Computed values

When TaCuSi2 [P4/nmm] is calculated with DFT (r2SCAN), the volume is 13.9 A^3/atom.
We ran r²SCAN+rVV10 on Ta3C2Te2 [P-3m1] and found that its volume is 16.9 A^3/atom.